Computed values

| formula | symmetry | system | theory | remark | result |
|---|---|---|---|---|---|
| MnPt2Al | P4/mmm | (110) facet, slab thickness = 8.0 Å | PET-OMat-S (machine-learned potential) | not the ground state | γ_surf 1.5 J/m^2 |
| Sc2SeS | P6_3/mmc | (11-20) facet, slab thickness = 9.2 Å | SCAN+rVV10 | - | calculated band-gap energy 0.0 eV |
| ilmenite-type MgGeO3 | - | Ru_Ge defect, 1 of 8 replaced | r2SCAN-L | doubtful: it includes the strain energy of another functional's geometry | substitution energy 2.5 eV |
| FeCo3Sn4 | Im-3m | - | PBEsol | - | cell volume per atom 15 A^3/atom |
| BeCdSn4Zn2Te8 | P-1 | - | PBEsol | - | cell volume per atom 27 A^3/atom |
| MgZr2Pt2 | P4/mbm | neutral Vac_Mg defect, 30-atom supercell | r2SCAN+SOC | - | electronic DOS in a window of about ±0.4 eV centered on the Fermi energy 0.604 states/eV per atom |
| TaNbN | P-3m1 | (11-20) facet, slab thickness = 9.3 Å | PBEsol | - | calculated band-gap energy 0.0 eV |
| Ag4In | R-3m | (10-11) facet, slab thickness = 7.7 Å | HSE06 | - | calculated band-gap energy 0.0 eV |
| WTe2 | - | Sb substituting for Te in a sheet, 1 in 24 | PBEsol | - | calculated maximum gap around the Fermi energy 1.116 eV; calculated gap between the highest occupied and lowest unoccupied levels 0.000 eV |
| Ca3In3Sn2 | Cmcm | - | r2SCAN | - | cell volume per atom 29 A^3/atom |
| Mg5Ni3O8 | R-3m | - | HSE06 | - | calculated maximum gap around the Fermi energy 4.924 eV; calculated gap between the highest occupied and lowest unoccupied levels 4.924 eV; max. atomic spin moment ms 1.698 μB |
| MgZnCo4S8 | F-43m | neutral Vac_S defect (next to 3 Co and 1 Mg), 28-atom supercell | DD-r2SCANH | - | calculated maximum gap around the Fermi energy 0.963 eV; calculated gap between the highest occupied and lowest unoccupied levels 0.963 eV |
| Y6RuGa2 | P-62m | (10-10) facet, slab thickness = 20.0 Å | SevenNet-l3i5 (machine-learned potential) | - | γ_surf 0.8 J/m^2 |
| Bi2CN17 | P1 | two solute atoms near each other | r2SCAN+D4 | - | calculated maximum gap around the Fermi energy 1.042 eV; calculated gap between the highest occupied and lowest unoccupied levels 1.042 eV |
| NbCo2Te3 | P21/m | neutral Te vacancy (next to 3 Co and 2 Nb), 24-atom cell | HSE06 | - | electronic DOS in a window of about ±0.4 eV centered on the Fermi energy 0.133 states/eV per atom; spin polarization near EF -3.18 %; net spin magnetisation per cell 11.99 μB; max. atomic spin moment ms 2.057 μB |
| Pb2Sn4S3Se3 | P2/m | (110) facet, slab thickness = 3.6 Å | HSEsol | - | CBM depth below vacuum 4.0 eV |
| GaAl2P2Sb | Imm2 | neutral Sb-on-Ga antisite, 30-atom cell | PBEsol | - | calculated maximum gap around the Fermi energy 0.256 eV; calculated gap between the highest occupied and lowest unoccupied levels 0.256 eV |
| Ba4SrAu | P2_1/m | - | r2SCAN+D4+SOC | doubtful: it includes the strain energy of another functional's geometry | formation energy per atom -0.2 eV per atom |
| BaSrNCl | R3m | neutral Vac_Ba defect, 28-atom supercell | DD-r2SCANH | doubtful | calculated maximum gap around the Fermi energy 1.522 eV |
| Ti2Co3Al | Cmmm | (100) facet, slab thickness = 6.2 Å | PBEsol | - | net spin moment 0.0 μB/atom |
| TaPtNiCu | I-4m2 | (100) facet, slab thickness = 5.7 Å | GAM | - | E_vac − EF 4.5 eV |
| AuNbS3 | P2_1/m | atomically thin sheet, 2-layer slab | r2SCAN+D3(BJ) | - | calculated band-gap energy 0.2 eV |
| PbZrF6 | Cmme | (110) facet, slab thickness = 12.5 Å | vdW-DF-C09 | doubtful: it includes the strain energy of another functional's geometry | γ_surf 0.6 J/m^2 |
| Hf6CuZn5 | C2/m | neutral Hf_Zn defect (site 3 of 3), 24-atom supercell, referenced to the pure elements | PBEsol | - | defect formation enthalpy ΔHf 1.4 eV |
| Ta2WMoN4 | P3m1 | - | r2SCAN | - | cell length a 2.882 Å; unit-cell edge length c 11.61 Å |
| Mg3ZnAl | C2/m | (110) surface, 8.4 Å film | PET-OMat-S (machine-learned potential) | - | γ_surf 0.6 J/m^2 |
| rhombohedral Ni3Se2 | R32 | (10-10) facet, slab thickness = 8.6 Å | r2SCAN+rVV10 | - | E_vac − EF 5.0 eV |
| CrSCl | P3m1 | atomically thin sheet, 3-layer slab | HLE17 | - | max. atomic spin moment ms 3.426 μB |
| LaY2InO | P4/mmm | neutral O_i defect, 30-atom supercell, referenced to the pure elements | SevenNet-0 (machine-learned potential) | - | defect formation enthalpy ΔHf -4.6 eV |
| La3Ir2PtSn3 | P31m | In substituting for Sn, 1 in 9 | PET-MAD-S 1.6 (machine-learned potential) | - | substitution energy 0.1 eV |
| ScPd2Sn | P6_3/mmc | (10-10) facet, slab thickness = 3.9 Å | r2SCAN+SOC | - | electronic DOS in a window of about ±0.2 eV centered on the Fermi energy 0.560 states/eV per atom |
| Ta4Ni5Sn5 | I-4 | neutral Vac_Sn defect (9-fold site), 28-atom supercell | DD-RSH-CAM | - | calculated gap between the highest occupied and lowest unoccupied levels 0.140 eV |